Q: What does r2SCAN+rVV10 give for Ca$_3$La$_8$N$_9$H$_2$ [No. 12]?
A: The E$_{form}$ is -1.37 eV/atom.

Q: What does r2SCAN+rVV10 give for the (110) facet of TlSe-type InGaTe$_2$?
A: The valence band maximum below the vacuum level is 4.30 eV.

Q: What does r2SCAN meta-GGA give for Mg [P63/mmc]?
A: The average volume per atom is 24.4 A^3/atom.

Task: estimate the r2SCAN+rVV10 result for the (0001) facet of ThNF [No. 166].
Answer: surface energy σ 0.61 J/m²

Task: estimate the r2SCAN meta-GGA result for the (110) facet of CoRhO$_3$ [No. 33] (treated as non-magnetic) (remark: may be polar).
Answer: surface energy σ 2.32 J/m²

Q: What does VASP (PBE) give for Ge impurity in strained Si(001) under H (ε = +1%, Δμ_H = −0.6 eV)?
A: The surface energy γ is 0.875 J/m², the surface-clearing potential is -0.954 eV, the average surface stress f is 0.487 N/m, the distance to the nearest phase boundary is 0.35 eV and the segregation energy (E$_{segr}$) is -0.0377 eV.

Task: estimate the VASP (PBEsol with hybrid band edges) result for ZnTe, doped with 10^20.5 cm⁻³ Ag, grown at 1000 °C with anion share 1 (remark: in holes, at the solubility limit).
Answer: log10 of the doping limit in cm⁻³ 19.47

Task: estimate the VASP (RPBE) result for osmium (0001) with an overlayer of platinum (strain −2%, temperature 250 °C, pressure 10000 Pa).
Answer: lowest energy of exchange with the subsurface layer 0.64 eV, activation energy for O + H 0.99 eV, barrier height for OH + H 0.68 eV and base-10 logarithm of the cleaning time in seconds -3.41